Computed values

- Cs2KRbPt2C4 (Cm), -3% biaxial strain in the (010) plane: PET-OMat-S (machine-learned potential) lowest zone-centre optic mode frequency (negative when imaginary) -28.03 cm-1
- tetragonal MoTa2Ti (P4/mmm, no. 123): PET-MAD-S 1.6 (machine-learned potential) lowest zone-centre optic mode frequency (negative when imaginary) 102.6 cm-1
- tetragonal RhMnHf2 (P4/mmm, no. 123): HSE06 lowest zone-centre optic mode frequency (negative when imaginary) 87.60 cm-1
- trigonal SiBiSe3 (P-31m, no. 162): LDA lowest zone-centre optic mode frequency (negative when imaginary) 26.86 cm-1